Computed values

- Au1 Cu2(001) surface (I4_1/amd, No. 141), 11.5-Å-thick slab: r2SCAN+rVV10+SOC specific surface energy 1.5 J/m^2
- carborundum (P4_2/mnm, No. 136): GGA-PBEsol directional harmonic mean hole mass ⟨1/mh*⟩⁻¹ 0.566 m_e, G_VRH 143.6 GPa, Young's modulus E in the Hill approximation 349.7 GPa, stiffness matrix element C11 359.6 GPa, stiffness matrix element C12 133.0 GPa, stiffness matrix element C13 91.41 GPa; vs observed: SiC (4H, P63mc): hole mass 1 m_e (density-of-states); SiC (phase not stated): shear modulus 200 GPa (ceramic), Young's modulus 410 GPa (dense ceramic)
- CoS2 (Pa-3), (001) surface, 8.1 Å film: CHGNet 0.3.0 (machine-learned potential) specific surface energy 0.5 J/m^2
- LaRhGa (P-62m), (10-10) surface, 12.3 Å film: r²SCAN average nearest-neighbour interatomic distance 2.726 Å, extent of the slab's atomic coordinates along the surface normal 11.20 Å, shortest interatomic distance d_min 2.583 Å
- Y2 Zn3 (Cmcm, No. 63): GGA-PBEsol density of states N(E) averaged over approximately EF ± 0.4 eV 0.900 states/eV per atom
- Ca1 F4 Mg1 (I4_1md, No. 109): HSE θD from the mean sound velocity 440.7 K
- Ni2Si (P-62m): MACE-MPA-0 (machine-learned potential) formation enthalpy -0.6 eV per atom; vs observed: Ni2Si (Pnma): formation enthalpy -140.7 kJ/mol (298 K)
- Ba2Pt, (11-20) film, about 9 Å thick, with Cu for the outermost Pt: r²SCAN work function 2.4 eV